| crystal | symmetry | system | method | result |
|---|---|---|---|---|
| SbP | - | 2D form | PBEsol | mean nearest-neighbour distance 2.407 Å; thickness excluding van der Waals radii 2.763 Å; lattice constant a 4.412 Å; cell length b 11.65 Å; avg. NN distance at the Sb site (3 neighbors) 2.731 Å |
| BaAg2SnSe4 | I222 | +3% uniaxial strain along [001], other dimensions held | PBE | mean nearest-neighbour distance 2.685 Å; smallest first-neighbour distance of silver 2.563 Å; maximum distance from Ag to its first-shell neighbors 2.563 Å |